Computed values

1. NaSbSe$_2$ in R-3m: HSE assured HSE06 conduction-band complexity factor 1.4, assured m*$_{DOS}$,e (HSE06) 0.26 mₑ, minimum vertical separation between the two lowest conduction bands near the CBM (HSE06, up to 5 eV) 1.14 eV, averaged effective mass of the heavier carrier type with the HSE06 hybrid functional 0.82 mₑ
2. calcium lead selenide CaPbSe$_2$ in R-3m: HSE assured HSE06 conduction-band complexity factor 1.1, assured m*$_{DOS}$,e (HSE06) 0.25 mₑ, minimum vertical separation between the two lowest conduction bands near the CBM (HSE06, up to 5 eV) 1.40 eV, averaged effective mass of the heavier carrier type with the HSE06 hybrid functional 0.29 mₑ